clean monoclinic HfO2(-111) slab, surface Hf atom (bonded to 6 O, and to F of the adsorbate; 1.3 Å below the adsorbate-free surface's top heavy atom; one of 4 alike) beside the adsorbed product of the step WF6 → WF5* + F*, coverage 0.76 per nm² by HSE06 ΔSCF on r2SCAN+rVV10 geometries (remark: its lab check passed, but had no case like this; its calibration, in a metal, may not carry over; the product may have lower forms; less sure for a transition metal in a compound) -> EB(Hf 4f7/2) (adsorbate-free surface E_vac = 0, calibrated to one experimental line) 21.73 eV